With DFT-r2SCAN, we obtain for the orthorhombic antipolar polymorph of ZrO2 with Pbca symmetry (epitaxially strained to the (001) plane of the polar phase at -1% biaxial strain, in its own lowest-energy orientation) (remark: not checked against measurements) a relative energy with respect to the ferroelectric Pca2_1 film of -16.0 meV per formula unit. With HSE06 on r2SCAN+rVV10 geometries, we obtain for Mg-doped, O-deficient tetragonal HfO2 (P42/nmc) with Mg on 3.12% of cation sites and compensating vacancies on 1.56% of O sites (film constrained in plane to the (111) net of the polar phase, biaxially strained by 0%, own lowest-energy orientation, alloy modeled by one Hf31MgO63 SQS) (remark: the same calculation in r2SCAN+rVV10 missed its lab check; the tetragonal cell is distorted, and is tetragonal only on average) a relative energy with respect to the ferroelectric Pca2_1 film of 48.4 meV per formula unit. With DFT-PBEsol, we obtain for Al-doped, O-deficient tetragonal ZrO2 (P42/nmc) with Al on 6.25% of cation sites and compensating vacancies on 1.56% of O sites (film constrained in plane to the (001) net of the polar phase, biaxially strained by -2%, own lowest-energy orientation, alloy modeled by one Zr30Al2O63 SQS) (remark: the same calculation in r2SCAN+rVV10 missed its lab check) a relative energy with respect to the ferroelectric Pca2_1 film of -8.3 meV per formula unit. With DFT-PBEsol, we obtain for magnesium-doped ZrO2, monoclinic P21/c polymorph, 3.12% cation-site substitution, 1.56% of O sites vacant as compensation (film constrained in plane to the (001) net of the polar phase, biaxially strained by +3%, own lowest-energy orientation, alloy modeled by one Zr31MgO63 SQS) (remark: not checked against measurements) a relative energy with respect to the ferroelectric Pca2_1 film of -110.9 meV per formula unit. With r2SCAN+rVV10, we obtain for polar orthorhombic Hf0.5Zr0.5O2 (space group 29) with a cation-site Si fraction of 6.25% (film constrained in plane to the (111) net of the polar phase, biaxially strained by -1%, own lowest-energy orientation, alloy modeled by one Hf15Zr15Si2O64 SQS) (remark: not checked against measurements) a relative energy with respect to the ferroelectric Pca2_1 film of 0.0 meV per formula unit. With r2SCAN+rVV10, we obtain for polar orthorhombic (Pca21) HfO2 (clamped to the polar phase's (011) plane at +1% biaxial strain, in its own lowest orientation) (remark: not checked against measurements) a relative energy with respect to the ferroelectric Pca2_1 film of 0.0 meV per formula unit. With r2SCAN+rVV10, we obtain for silicon-doped o-HfO2 (Pbcn), dopant content 6.25% of cation sites (film constrained in plane to the (001) net of the polar phase, biaxially strained by -1%, own lowest-energy orientation, alloy modeled by one Hf30Si2O64 SQS) (remark: not checked against measurements) a relative energy with respect to the ferroelectric Pca2_1 film of 34.6 meV per formula unit. Calculations on the P21/c monoclinic phase of Hf0.5Zr0.5O2 with Ce dopants occupying 6.25% of cation sites (film constrained in plane to the (001) net of the polar phase, biaxially strained by 0%, own lowest-energy orientation, alloy modeled by one Hf15Zr15Ce2O64 SQS) with HSE06 on r2SCAN+rVV10 geometries (remark: not checked against measurements) yield a relative energy with respect to the ferroelectric Pca2_1 film of -42.3 meV per formula unit. Calculations on Sc-doped, O-deficient tetragonal ZrO2 (P42/nmc) with Sc on 6.25% of cation sites and compensating vacancies on 1.56% of O sites (film constrained in plane to the (111) net of the polar phase, biaxially strained by -2%, own lowest-energy orientation, alloy modeled by one Zr30Sc2O63 SQS) with HSE06 on r2SCAN+rVV10 geometries (remark: the same calculation in r2SCAN+rVV10 missed its lab check) yield a relative energy with respect to the ferroelectric Pca2_1 film of -7.6 meV per formula unit. With DFT-PBEsol, we obtain for barium-doped HfO2 in the polar Pca2_1 phase, Ba on 3.12% of cation sites with compensating V_O on 1.56% of O sites (film constrained in plane to the (001) net of the polar phase, biaxially strained by -3%, own lowest-energy orientation, alloy modeled by one Hf31BaO63 SQS) (remark: not checked against measurements) a relative energy with respect to the ferroelectric Pca2_1 film of -59.7 meV per formula unit. Calculations on polar orthorhombic HfO2 (space group 29) with a cation-site Ce fraction of 6.25% (film constrained in plane to the (001) net of the polar phase, biaxially strained by -1%, own lowest-energy orientation, alloy modeled by one Hf30Ce2O64 SQS) with DFT-PBEsol (remark: not checked against measurements) yield a relative energy with respect to the ferroelectric Pca2_1 film of 0.0 meV per formula unit. Calculations on barium-doped ZrO2, monoclinic P21/c polymorph, 3.12% cation-site substitution, 1.56% of O sites vacant as compensation (film constrained in plane to the (111) net of the polar phase, biaxially strained by +3%, own lowest-energy orientation, alloy modeled by one Zr31BaO63 SQS) with r2SCAN+rVV10 (remark: not checked against measurements) yield a relative energy with respect to the ferroelectric Pca2_1 film of -39.6 meV per formula unit. Calculations on calcium-doped ZrO2 in the polar Pca2_1 phase, Ca on 3.12% of cation sites with compensating V_O on 1.56% of O sites (film constrained in plane to the (111) net of the polar phase, biaxially strained by 0%, own lowest-energy orientation, alloy modeled by one Zr31CaO63 SQS) with DFT (LDA) (remark: not checked against measurements) yield a relative energy with respect to the ferroelectric Pca2_1 film of 0.0 meV per formula unit. With HSE06 on r2SCAN+rVV10 geometries, we obtain for Ge-doped antipolar orthorhombic Pbca ZrO2 with 6.25% of the cation sites occupied by Ge (film constrained in plane to the (001) net of the polar phase, biaxially strained by -2%, own lowest-energy orientation, alloy modeled by one Zr30Ge2O64 SQS) (remark: not checked against measurements) a relative energy with respect to the ferroelectric Pca2_1 film of 5.3 meV per formula unit. Calculations on Sc-substituted Pbca Hf0.5Zr0.5O2 (antipolar orthorhombic), Sc/(all cations) = 6.25%, compensating O vacancy site fraction = 1.56% (film constrained in plane to the (111) net of the polar phase, biaxially strained by -1%, own lowest-energy orientation, alloy modeled by one Hf15Zr15Sc2O63 SQS) with r2SCAN+rVV10 (remark: not checked against measurements) yield a relative energy with respect to the ferroelectric Pca2_1 film of -16.0 meV per formula unit. Calculations on the P21/c monoclinic phase of ZrO2 with Ti dopants occupying 6.25% of cation sites (film constrained in plane to the (001) net of the polar phase, biaxially strained by 0%, own lowest-energy orientation, alloy modeled by one Zr30Ti2O64 SQS) with DFT-PBEsol (remark: not checked against measurements) yield a relative energy with respect to the ferroelectric Pca2_1 film of -49.7 meV per formula unit. With r2SCAN+rVV10, we obtain for strontium-doped ZrO2, monoclinic P21/c polymorph, 3.12% cation-site substitution, 1.56% of O sites vacant as compensation (film constrained in plane to the (001) net of the polar phase, biaxially strained by 0%, own lowest-energy orientation, alloy modeled by one Zr31SrO63 SQS) (remark: not checked against measurements) a relative energy with respect to the ferroelectric Pca2_1 film of -18.2 meV per formula unit. With DFT-r2SCAN, we obtain for yttrium-doped Hf0.5Zr0.5O2, monoclinic P21/c polymorph, 6.25% cation-site substitution, 1.56% of O sites vacant as compensation (film constrained in plane to the (001) net of the polar phase, biaxially strained by -2%, own lowest-energy orientation, alloy modeled by one Hf15Zr15Y2O63 SQS) (remark: not checked against measurements) a relative energy with respect to the ferroelectric Pca2_1 film of -28.9 meV per formula unit. Calculations on tetragonal (P42/nmc) Hf0.5Zr0.5O2 with Gd on 6.25% of the cation sites and compensating vacancies on 1.56% of the O sites (clamped to the polar phase's (111) plane at 0% biaxial strain, in its own lowest orientation, one quasi-random Hf15Zr15Gd2O63 cell) with DFT-r2SCAN (remark: the same calculation in r2SCAN+rVV10 missed its lab check; the tetragonal cell is distorted, and is tetragonal only on average) yield a relative energy with respect to the ferroelectric Pca2_1 film of 19.7 meV per formula unit. Calculations on aluminum-doped HfO2 in the polar Pca2_1 phase, Al on 6.25% of cation sites with compensating V_O on 1.56% of O sites (film constrained in plane to the (111) net of the polar phase, biaxially strained by -1%, own lowest-energy orientation, alloy modeled by one Hf30Al2O63 SQS) with HSE06 on r2SCAN+rVV10 geometries (remark: not checked against measurements) yield a relative energy with respect to the ferroelectric Pca2_1 film of 0.0 meV per formula unit. Calculations on Al-substituted Pbca Hf0.5Zr0.5O2 (antipolar orthorhombic), Al/(all cations) = 6.25%, compensating O vacancy site fraction = 1.56% (film constrained in plane to the (111) net of the polar phase, biaxially strained by -1%, own lowest-energy orientation, alloy modeled by one Hf15Zr15Al2O63 SQS) with DFT-r2SCAN (remark: not checked against measurements) yield a relative energy with respect to the ferroelectric Pca2_1 film of 4.6 meV per formula unit. With DFT-r2SCAN, we obtain for monoclinic (P21/c) HfO2 with uncompensated vacancies on 1.56% of the O sites (clamped to the polar phase's (001) plane at -2% biaxial strain, in its own lowest orientation, Hf32O63 cell) (remark: not checked against measurements) a relative energy with respect to the ferroelectric Pca2_1 film of -46.8 meV per formula unit. Calculations on antipolar orthorhombic (Pbca) Hf0.5Zr0.5O2 with Ca on 3.12% of the cation sites and compensating vacancies on 1.56% of the O sites (clamped to the polar phase's (111) plane at -1% biaxial strain, in its own lowest orientation, one quasi-random Zr16Hf15CaO63 cell) with DFT-r2SCAN (remark: not checked against measurements) yield a relative energy with respect to the ferroelectric Pca2_1 film of -14.8 meV per formula unit. Calculations on Ca-doped, O-deficient tetragonal HfO2 (P42/nmc) with Ca on 3.12% of cation sites and compensating vacancies on 1.56% of O sites (film constrained in plane to the (111) net of the polar phase, biaxially strained by -3%, own lowest-energy orientation, alloy modeled by one Hf31CaO63 SQS) with DFT-PBEsol (remark: the same calculation in r2SCAN+rVV10 missed its lab check; the tetragonal cell is distorted, and is tetragonal only on average) yield a relative energy with respect to the ferroelectric Pca2_1 film of -31.3 meV per formula unit.